When plutonium triiodide (PuI3) in R-3, rhombohedral is calculated with HSE, the computed least direct gap is 2.73 eV.
We ran HSE on Ga2SeS2 in Cc, monoclinic and found that its computed least direct gap is 2.72 eV and its computed band gap with spin-orbit coupling is 2.71 eV.
When inverse spinel magnesium orthostannate in Imma, orthorhombic is calculated with GW (G0W0@r2SCAN), the computed least direct gap is 5.49 eV, the quasiparticle weight at valence top is 0.79, the quasiparticle weight at conduction bottom is 0.85, the computed band gap with spin-orbit coupling is 5.49 eV and the computed least direct gap with spin-orbit coupling is 5.49 eV.
We ran r²SCAN on Ca2OBrF in C2/m and found that its computed least direct gap is 4.40 eV.
When C2H7N3S in P2_1/c, monoclinic is calculated with HSE, the computed least direct gap is 5.00 eV and the computed band gap with spin-orbit coupling is 4.96 eV.
We ran r²SCAN on LiBa2PtO6 in Fm-3m, cubic and found that its computed least direct gap is 0.11 eV and its computed band gap with spin-orbit coupling is 0.21 eV.
We ran HSE on Ba5GaIr2O11 in Pnma, orthorhombic and found that its computed least direct gap is 1.40 eV.
We ran HSE on Rb3UCl7 in Cm, monoclinic and found that its computed least direct gap is 3.25 eV.